DFT results

F3 Rb1 V1 (space group P63/mmc), transition: Néel
functional: r2SCAN+U fit to orders, Monte Carlo
Néel temperature by the fit to orders: 102 K
lab value: F3 Rb1 V1 (cubic perovskite, Pm-3m): Néel temperature = 130 K

RbTlGeO4 (space group I-4)
functional: HSE
computed least direct gap: 3.34 eV
density: 5.32 g/cm³

Pt2 S6 Zr1 (space group P-31m)
functional: r2SCAN+rVV10
volume: 21.1 Å³/atom

Na2CaV2O6 (space group I4/mmm)
functional: r2SCAN+U
computed band gap: 0.78 eV